Task: estimate the ωB97M-V/SMD//B3LYP-D4 result for aq. HO2⁻ oxidation of Si(GeH3)3-GeH3 (Si-Ge bond, cluster model for SiGe) (3 additional explicit water molecules, 1 M etchant, stepwise oxidation) (remark: this method missed its lab check; the change with temperature is unreliable; ωB97M-V's barriers for Ge and SiGe are far above those from measured etch rates).
Answer: effective activation Gibbs energy at 80 °C (maximum rise above the lowest preceding minimum, reactants included) 79.8 kJ/mol and common logarithm of the transition-state theory (TST) rate per bond per second in 1 molar etchant at 80 °C 1.1